At the DFT-r2SCAN level, Sm2Co2Ga [Immm] shows a crystallographic density D_x of 8.25 g/cm³, a formation energy ΔE_cp relative to the most competing phases of 65 meV/atom and a total DOS at the Fermi energy of 0.48 per eV per atom.
At the PBEsol against the same mixture level, YCoGa [Pnma] (compare: mixture) shows an energy above the competing phase assemblage at the GGA-PBEsol level of -58 meV/atom.
At the DFT-HSE06 level, TiSn4O10 [P-1] shows a calculated E_gap of 3.70 eV.
According to r2SCAN+DMFT at 600 K, BaCuB2O5 [C2] has a relative DMFT spectral weight of the magnetic ions at the poorer gap edge (taken as 0 for no gap or a gap set by a wide band) of 42 %.
According to r2SCAN+DMFT at 600 K with a fixed double counting, paramagnetic, ZrNb2C3 [Immm] has a DMFT bandgap E_g in the PM phase of 0.0 eV, a DMFT mass enhancement of 1.04 and an instantaneous on-site magnetic moment m_inst (DMFT) of 1.642 Bohr magnetons.
According to DFT-r2SCAN, the (20-1) surface of Al4TiO8 [C2/m] has an ionization potential of 8.39 eV.
At the DFT-r2SCAN level, the (113) surface of YPd15Sn4 [P4/mmm] shows a specific surface energy of 1.41 J m⁻².
At the r2SCAN+DMFT at 600 K with a fixed double counting, paramagnetic level, Fe5CoGa2 [Pbam] (double counting: fixed, bands: r2scan, kelvin: 600) shows a DMFT bandgap E_g in the PM phase of 0.0 eV, a largest persistent on-site moment along one axis in the paramagnetic DMFT solution of 1.70 Bohr magnetons and a maximum instantaneous local moment along a single axis (DMFT) of 2.28 Bohr magnetons.
At the r2SCAN+rVV10 level, Cs6InAs3 [P21/m] shows a modulus of rigidity of 10 GPa and an E-modulus of 25 GPa.
At the r2SCAN+DMFT at 600 K with a fixed double counting level, Co6Al5Si [Cmmm] shows a relative DMFT spectral weight of the magnetic ions at the poorer gap edge (taken as 0 for no gap or a gap set by a wide band) of 0.00 %.
According to DFT-PBEsol, GdFe2 [Fd-3m] has a volume of 15.0 A^3/atom.
According to DFT-r2SCAN, Ra3In2O5F2 [I4/mmm] has a magnetization M of 0.00 μB/atom.
According to r2SCAN+rVV10, AgIn3P2Te2 [P-4m2] has a magnetization M of 0.00 μB/atom.
According to DFT-r2SCAN, Ag2O3 [Fdd2] has a bulk modulus B of 95 GPa.
At the r2SCAN+U level, Fe17O18 [P-1] shows a maximum magnetic moment on an individual atom of 3.91 Bohr magnetons, a volume magnetization μ_0M of 0.00 T and a FM stabilisation energy against the most favourable competing order of -46 meV per magnetic atom.
According to DFT-r2SCAN, Fe2Be [I4/mcm] has a maximum magnetic moment on an individual atom of 2.67 Bohr magnetons, a volume magnetization μ_0M of 1.87 T, a modulus of the electron spin polarization P(E_F) of 34 % and a FM stabilisation energy against the most favourable competing order of 177 meV per magnetic atom.
At the DFT-r2SCAN level, YVO4 (100) [I41/amd] shows a specific surface energy of 0.64 J m⁻².
At the r2SCAN+U level, Mg3Ni3MnO8 (0001) [R-3m] shows a specific surface energy of 2.16 J m⁻².
At the DFT-r2SCAN level, LiVMoO6 [Cm] shows a magnetization M of 0.00 μB/atom.
At the DFT-r2SCAN level, NaBr (0001) [P63/mmc] shows a specific surface energy of 0.14 J m⁻². In experiments on NaBr (Fm-3m), the surface energy is 0.178 J/m² ((001) face, extrapolated to 0 K, cleavage or contact angle).
According to r2SCAN+rVV10, In5SnSb3Te [P1] has a crystallographic density D_x of 5.60 g/cm³, a formation energy ΔE_cp relative to the most competing phases of 10 meV/atom and a cohesive energy E_c of 2.96 eV atom⁻¹.
At the DFT-r2SCAN level, Mn2Co3Al [P-3m1] shows a bulk modulus B of 201 GPa.
At the derived from G₀W₀@HSE06 level, Mg2TeSe [R3m] shows a band gap increase from HSE06 to G0W0 of 0.99 eV.
At the DFT-r2SCAN level, Y3Ni2Cu9 [Immm] shows a bulk modulus B of 114 GPa.
At the DFT-r2SCAN level, Ag2SiSe3 [P21/c] shows a ΔH_f of -0.34 eV atom⁻¹.
At the DFT-r2SCAN level, Ba2NiH5 [I4mm] shows a crystallographic density D_x of 4.59 g/cm³, a formation energy ΔE_cp relative to the most competing phases of 1 meV/atom and a cohesive energy E_c of 3.08 eV atom⁻¹.
At the DFT-r2SCAN level, TbPtIn5 (113) [P4/mmm] shows a specific surface energy of 0.77 J m⁻².
At the r2SCAN+rVV10 level, α-SnO (001) shows a specific surface energy of 0.27 J m⁻².
At the r2SCAN+rVV10 level, As4S3 (110) [Pnma] shows a specific surface energy of 0.17 J m⁻².
According to DFT-r2SCAN, Hf3SnO8 (-111) [P1] has a specific surface energy of 1.35 J m⁻².
According to DFT-r2SCAN, fcc Ni (331) has a specific surface energy of 2.45 J m⁻². When Ni (Fm-3m) is measured, the mean surface energy is 1.81 J/m² (at the melting point).
According to r2SCAN+rVV10, SrIn2I8 [C2] has a volume of 44.7 A^3/atom.